Simulation summary

Within r²SCAN, of the electrons alone, at long wavelengths, LaIO4 in Pc, No. 7 is found to have a refr. index of 2.108 and an optical birefringence of 0.080.

Cs2HgF4 in I4/mmm, No. 139 was studied in r²SCAN, of the electrons alone, at long wavelengths, where its refr. index equals 1.599 and its optical birefringence equals 0.025.

Ge(SeO3)2 in P21/c, No. 14 was studied in r²SCAN, of the electrons alone, at long wavelengths, where its refr. index equals 1.825 and its optical birefringence equals 0.124.

CsGe3NbO9 in R32, No. 155 was studied in r²SCAN, of the electrons alone, at long wavelengths, where its refr. index equals 1.680 and its optical birefringence equals 0.015.